Computed values

| formula | symmetry | case | method | harmonic average of the effective mass of holes over crystal directions [m0] |
|---|---|---|---|---|
| CdGeO3 | R-3c, #167 | pressurized to 10 GPa | PBEsol | 1.871 |